Formula & Symmetry & System & Method & Remark & Result \\
\hline
CuZn$_{8}$ & I4/mmm, #139 & (110)-oriented surface, film 11.4 angstroms in thickness & PBEsol & - & work function 4.48 eV \\
Ag5Al & P-62m & (10-10) surface, 8.6 Å film & HSEsol & - & work function 4.41 eV \\
Mg$_{4}$Y$_{3}$Cu$_{2}$ & C2/m, #12 & - & r2SCAN & doubtful & density of states within about 0.2 eV of the Fermi level 0.610 states/eV per atom \\
ScTiO & P4/nmm, #129 & - & MS0 & - & density of states within about 0.2 eV of the Fermi level 0.708 states/eV per atom \\